First-principles data

Calculations on a substitutional Pt impurity at the Ga site (Pt_{Ga}) in wurtzite GaN (space group No. 186) (charge -1, spin 1, about C3v symmetry, nucleus: Ga with 4 N at 1.93 to 1.95 Å, 6.38 Å from the atom with the most spin, mean of 6 alike) with r2SCAN on HSE06 geometries (remark: the sign means little, as η is near 1) yield a quadrupole coupling eQVzz/h of ⁶⁹Ga of 3.39 MHz.